First-principles data

## dissociation of adsorbed CH2CHCHCH into adsorbed CHCHCHCH and H on Ru(0001)
rev-vdW-DF2 results
d(C–H) at the transition state for the bond being cleaved: 1.46 Å
magnitude of the imaginary vibrational wavenumber at the saddle point, slab kept rigid: 765 cm⁻¹
net adsorbate charge at the transition state from Bader analysis: -0.74 e
ZPVE correction to the forward barrier height: -0.16 eV